| Compound | Space group | System | Functional | Remark | Result |
|---|---|---|---|---|---|
| the reaction Al(CH3)3* → Al(CH3)2* + CH3* on Al-terminated Al3Ta(110) precovered with 7.2 Br per nm² | - | 1.4 nm² cell | harmonic transition-state theory on RPBE//rev-vdW-DF2 | the layer has a lower arrangement that the search missed; the surface itself rearranges; counts from the reactant's rearranged layer; may include a further rebuilding of the surface; any barrier to entering the layer is left out | log10 of the reactive uptake coefficient at 300 °C, excluding site blocking by the layer -14.3 |
| ScCp3 adsorbed on Al/Sc-terminated Al3Sc(111) precovered with 6.9 CH3 per nm² | - | simulation cell of 2.03 nm² in the surface plane | optB88-vdW//rev-vdW-DF2 | the same calculation in rev-vdW-DF2 missed its lab check on clean surfaces; it binds differently on the clean surface | change in adsorption energy relative to the clean surface (positive = weaker binding) 0.67 eV |
| 4H-carborundum | - | Sc_{Si}-O_{i} associate, 4H stacking, defect charge -1, Si site with 4×C at 1.88 to 1.89 Å plus C site with 4×Si at 1.89 Å | r²SCAN | - | mean Bader charge on 2 C atoms at 3.1 Å from the defect centre -2.75 e; mean Bader charge on 2 Si atoms at 3.6 Å from the defect centre 2.75 e; Bader charge of one C atom 3.8 Å from the defect center -2.71 e; Bader charge of one C atom 3.9 Å from the defect center -2.74 e; Bader charge of one Si atom 4.0 Å from the defect center 2.73 e |
| Nb at the coincidence interface between Mo(110) and bilayer graphene | - | interfacial area of 1.12 nm² per solute, 16:22 surface-cell matching, rotated 6.2°, strains of -0.1% and -2.6% applied to the graphene | RPBE+D4 | not checked against measurements; an idealized interface, with no sites tried inside the graphene; its dispersion energy is unsure; its electronic state is unsure | E_seg at the most favorable segregation site, relative to a substitutional site in bulk Mo (negative if bound) -0.07 eV |
| bare Ru(0001) | - | ordered monolayer of the carboxylic acid C12H25NO2 (R-COOH → RCOO* + ½ H2, R = 11-aminoundecyl), 5.29 molecules per nm², 1 per cell | r²SCAN+rVV10 on rev-vdW-DF2 geometries | this kind of calculation missed its lab check; such changes were mostly too negative | change in work function after coating (Δφ) -2.27 eV |
| HCl-induced Hf–N bond rupture in the oxidized hafnium nitride surface model HfF3-NH2 under aqueous conditions | - | extra explicit H2O: 3, etchant: 1 mol/L, preassociated, pathway: metal binds incoming ligand first | DLPNO-CCSD(T)/CBS//B3LYP-D4 plus ωB97M-V/SMD solvation | this method missed its lab check; includes the metal's uptake of water; the metal may hold too few waters | relative Gibbs energy of the pre-reactive complex (25 °C, separated reactants as zero) -183.0 kJ mol⁻¹; free energy of the Hf–Cl bond-forming transition state TS1 relative to the isolated reactants at 25 °C -150.2 kJ mol⁻¹; free energy at 25 °C of the intermediate with the bond unbroken and a new non-aqua ligand on the metal centre, relative to the isolated reactants -185.5 kJ mol⁻¹; Gibbs free energy of TS2 (Hf–N bond cleavage with H transfer) relative to the separated reactants at 25 °C -140.5 kJ mol⁻¹; Gibbs free energy of the product complex relative to the separated reactants at 25 °C -196.9 kJ mol⁻¹ |
| 2H-aluminium nitride | - | N_{i} center, charge -3, Cs symmetry, local vibrational mode: the only one found about its light atoms, mainly a stretch of Al-N | RPBE at r²SCAN's lattice | - | ν_harm 953 cm^-1 |
| scission of surface-bound CHC(O)CCHCHC into surface-bound CCHCHCCO and CH on Pt(111) | - | - | rev-vdW-DF2 | not checked against measurements | reaction energy E_rxn, non-interacting separate adsorbates -0.73 eV |
| PtAl2 (platinum dialuminide) | No. 225 | vacancy-mediated Zn diffusion, substituting for Al, as a complex with a vacant Al site | PBEsol on r²SCAN geometries | not checked against measurements | Eb(solute–vacancy), with Eb > 0 for attraction 0.00 eV |
| interstitial O in a non-crystalline In-Ga-Zn mixed oxide (In:Ga:Zn = 4:1:1 by moles of metal) | - | site hosting a peroxo group at defect charge 0, one O neighboring Zn at 2.01 Å and In at 2.21 and 2.65 Å, its partner In at 2.20 and 2.26 Å, Fermi level at the bottom of the conduction band, with respect to 1/2 O2 | HSE06 (relaxed in HSE06) | a learned potential made the glass; not checked against measurements, and a related check on crystals missed; one site in one model | E_f (q = -2) -0.70 eV |
| Ge (Fd-3m) with Zn on 3.12% of the Ge sites (1.4×10²¹ cm⁻³) | - | periodic array of neutral dopants, at the undoped r2SCAN lattice, no spin-orbit coupling, conduction band edge taken at L | HSE06 on r²SCAN geometries | not checked against measurements; the mass is rough, as the band is strongly mixed | band velocity at the Fermi surface normalized to the undoped band's (corrected for the dopant array's band folding) 1.01 |
| subsurface interstitial F under the Si/Ti-terminated C54-TiSi2(131) surface | - | lattice labelled with a < b < c, θ = 1.4 F atoms nm⁻², preferred site 2.15–4.3 Å deep | RPBE on rescaled rev-vdW-DF2 geometries | the same calculation in rev-vdW-DF2 missed its lab check on pure metals; metastable, as a structure with a displaced host atom lies lower | energy of absorption per F atom from HF gas, releasing ½ H2 gas (negative for exothermic uptake) 2.32 eV; ΔE vs. F(ads) 4.15 eV |
| polar Pca2₁ phase of Hf0.25Zr0.75O2 with 6.25 cat.% Y and compensating vacancies on 1.56% of O sites | - | unstressed, one Zr23Hf7Y2O63 SQS, uniform polarization inversion, polar → tetragonal → reversed polar | DFT-LDA | the same calculation in r2SCAN+rVV10 missed its lab check; real films switch at far lower fields | intrinsic switching field from the maximum slope of the energy path, forward 7.9 MV/cm; ideal coercive field from the steepest point of the switching energy profile, backward 7.5 MV/cm |
| NbSi2 (niobium disilicide) | No. 180 | Ta_{i} center | PBEsol on r²SCAN geometries | not checked against measurements; it pushes an atom of Nb off its site | dissolution energy of Ta, referenced to bulk Ta 4.79 eV |
| beta-gallium sesquioxide | - | Re_{Ga} center, charge +1, spin 3/2, on the Ga site with 6 O at a mean 2.00 Å, about Cs symmetry, nucleus: Ga with 6 O at 1.91 to 2.13 Å, 3.11 Å from the atom with the most spin, mean of 2 alike | DD-PBE0 on HSE06 geometries | the isotropic part lacks core polarization | ⁶⁹Ga isotropic hyperfine coupling 47.1 MHz; axial hyperfine coupling constant b of ⁶⁹Ga (with A∥ = a + 2b) 1.27 MHz |
| amorphous In-Ga-Zn oxide (In:Ga:Zn = 4:2:3) | - | O atom (bonded to 2 In and 2 Zn; 2.53 Å from the defect) at an O vacancy holding one H (charge -1; as H on metal; the missing O was bonded to 3 In and 1 Zn; nearest metals In at 2.0 Å, In at 2.0 Å, Zn at 2.3 Å, In at 2.7 Å and Zn at 3.2 Å) | LAK on r²SCAN geometries | such values missed their lab check; a learned potential made the glass; it may ionize in a larger cell; metals trap two of the electrons, and in HSE06 such forms are almost never as stable as charge +1 | ¹⁷O C_Q -3.51 MHz |
| SiF4/α-cristobalite SiO2(101) with 4.9 F nm⁻² | - | molecularly adsorbed at 0.61 per nm² | r²SCAN+rVV10 | - | shortest adsorbate-surface Si(ads)···F(surf) contact (non-bonded) 3.11 Å; largest change in d(Si–F) from the free to the adsorbed molecule 0.008 Å |
| a-InGaZnO (In:Ga:Zn = 2:1:2) | - | O atom (bonded to 1 In, 1 Ga and 2 Zn; 2.74 Å from the defect) at an O vacancy holding one H (charge -1; as H on metal; the missing O was bonded to 1 Ga and 3 Zn; nearest metals Zn at 1.7 Å, Ga at 2.1 Å, Zn at 2.5 Å, Zn at 2.8 Å and In at 2.8 Å) | r²SCAN | such values missed their lab check; a learned potential made the glass; it may ionize in a larger cell; metals trap two of the electrons, and in HSE06 such forms are almost never as stable as charge +1 | ¹⁷O C_Q 2.48 MHz; electric-field-gradient (EFG) asymmetry η 0.75 |
| Al4Sb3As | P-43m | Cu on Al's site, an ordered alloy | r²SCAN+rVV10 | this charge state isn't settled | r_min(Cu–As), charge state q = 0 2.37 Å; Δr(Cu) from the lattice site, q = 0 0.15 Å |
| monoclinic zirconium(IV) oxide | No. 14 | As_{Zr} center, μ_tot(q = +1) = 0 μB, μ_tot(q = 0) = 1 μB | DD-r²SCAN | one charge is never the lowest (negative U); such values missed their lab check | E_rel (q = +1, from the q = 0 geometry) 2.15 eV; E_rel (q = 0, from the q = +1 geometry) 2.22 eV |
| scission of surface-bound Rh(CH2CHCH2)(CO) into surface-bound Rh(CO) and CH2CHCH2 on Rh(100) | - | - | optB88-vdW//rev-vdW-DF2 | the same calculation in rev-vdW-DF2 missed its lab check | activation energy from the adsorbed reactant 0.19 eV |
| amorphous Si3N4 with 4.3 F and 4.3 NH per nm² | - | band of the Si-F stretch of F bonded to Si (the higher in wavenumber of 2 such; one mode per cell), lateral cell size 1.2 nm² | r²SCAN+rVV10 | not checked against measurements; one small patch, and a learned potential made the glass | IR intensity per cell with the field normal to the surface 110 km/mol |
| oxidation reaction between H2O2(aq) and the silicon-carbon bond of Si(OH)F2-CH3 (cluster representation of a low-permittivity organosilicate) | - | extra explicit H2O: 3, etchant: 1 mol/L, reaction type: multistep oxidation | ωB97M-V/SMD//B3LYP-D4 | this method missed its lab check; probably too high, as this functional overestimates saddles with a long O-O bond | Gibbs energy of TS II relative to the separated reactants, C–O bond formation, Si–C bond cleavage, O–O bond cleavage and H transfer, 25 °C 147.0 kJ mol⁻¹ |
| Si-Si bond oxidation in an aqueous medium with ClO⁻ as the oxidant (silicon represented by a Si(SiH3)(OH)2-SiH3 cluster) | - | oxidation by a one-step mechanism, 1 mol dm⁻³ etchant, 3 explicit water molecules added | ωB97M-V/C-PCM//B3LYP-D4 | this method missed its lab check; only the oxidant's O transfer was searched, and its Cl transfer may be much faster | Δ‡G at 25 °C (greatest increase from the reactants or any preceding local minimum) 37.3 kJ mol⁻¹; log10 of the pseudo-first-order Eyring rate constant per bond in s⁻¹ at 25 °C and 1 mol/L etchant 6.3 |